Q: What does RPBE//rev-vdW-DF2 give for the decomposition SiF2CH3* → CH3* + SiF2* on MoSi2(110) (tetragonal, Mo/Si-terminated) (remark: not checked against measurements)?
A: The reaction energy with each species adsorbed separately is 0.68 eV.

Q: What does r2SCAN+rVV10//rev-vdW-DF2 give for isomerization of the cyclic adsorbate cyclo[CCCCHCHCH]* to ring-opened CCHCHCHCC* on Rh(100) (remark: not checked against measurements)?
A: The reaction energy with each species adsorbed separately is -1.61 eV.

Task: estimate the RPBE//rev-vdW-DF2 result for the reaction BHI2* → BHI* + I* on Mo(110) (remark: not checked against measurements).
Answer: reaction energy with each species adsorbed separately -3.17 eV

Task: estimate the rev-vdW-DF2 result for the reaction AlH(CH3)2* → AlH(CH3)* + CH3* on the Al/Ni termination of NiAl(110) precovered by CH3 at 7.5 per nm² (periodic surface cell of 0.94 square nanometres) (remark: this method puts whole depositions too far uphill; the layer rearranges into a lower form than its reference; an adsorbed state may be short-lived).
Answer: reaction energy with each species adsorbed separately -0.36 eV

Task: estimate the RPBE//rev-vdW-DF2 result for the decomposition of surface-bound HCHO to surface-bound HCO and H on Ru(0001) with 5.9 coadsorbed C2H5 per nm² (periodic surface cell of 1.02 square nanometres) (remark: not checked against measurements; the layer rearranges into a higher form than its reference, and a lower one may exist; an adsorbed state may be short-lived).
Answer: reaction energy with each species adsorbed separately -0.28 eV

Task: estimate the optB88-vdW//rev-vdW-DF2 result for SiI2CH3* dissociation to SiICH3* + I* on the Ti5Si3(0001) surface exposing both Si and Ti (remark: not checked against measurements; the program warned about an electronic state).
Answer: reaction energy with each species adsorbed separately -1.23 eV

Q: What does r2SCAN+rVV10//rev-vdW-DF2 give for the reaction Hf(CH3)(NH2)Cp2* → Hf(NH2)Cp2* + CH3* on Hf/N-terminated HfN(100) (remark: this method puts whole depositions too far uphill)?
A: The reaction energy with each species adsorbed separately is -0.44 eV.

Q: What does optB88-vdW//rev-vdW-DF2 give for CH2CHCHCH(ads) → CH2CHCCH(ads) + H(ads) on the Ir(100) surface (remark: not checked against measurements)?
A: The reaction energy with each species adsorbed separately is -0.25 eV.

Q: What does PBE0-D3(BJ) on r2SCAN+rVV10 geometries give for the reaction Si-CH3 + CH3OH → Si-OCH3 + CH4 of one molecule with one Si-CH3 bond in carbon-doped oxide (SiCOH) with one CH3 for every three Si (amorphous Si30C10O55H30 model) (lowest of all such bonds tested) (remark: the same calculation in r2SCAN+rVV10 missed its lab check on reaction energies; the glass is a bond-switching model)?
A: The reaction energy E_rxn (w.r.t. the isolated molecule and bare glass, by-product outgassed, negative if downhill) is -1.27 eV.

Task: estimate the r2SCAN+rVV10//rev-vdW-DF2 result for AlH3(N(CH3)3)(a) → AlH3(a) + N(CH3)3(a) on mixed Al/Ru-terminated RuAl (110) (remark: this method puts whole depositions too far uphill; the slab's lower magnetic state isn't used).
Answer: reaction energy with each species adsorbed separately 0.08 eV

Q: What does HSE06-D3(BJ)//r2SCAN+rVV10 give for the etch step (*Ge)Ge(OH)3 + HF(g) → *GeH + GeF(OH)3(g) (HF breaking the last Ge-Ge back bond; once the site has reacted with 2 H2O) on H-terminated Ge(100)-(2×1) (one H per dimer atom) (lateral cell size: 1.28 nm²) (remark: not checked against measurements; may include the relief of strain in an etched pit)?
A: The reaction energy from separated reactants to separated products is 0.14 eV, the E(adsorbed products) − E(separated reactants) is -0.34 eV and the desorption energy of the gas-phase product is 0.48 eV.

Task: estimate the rev-vdW-DF2 result for the reaction Al(dmap)I2* → AlI2* + dmap* on Al/Cu-terminated η2-CuAl(001) (axes b < c < a) (dmap: 1-dimethylamino-2-propoxide) (remark: this method puts whole depositions too far uphill).
Answer: reaction energy with each species adsorbed separately 0.37 eV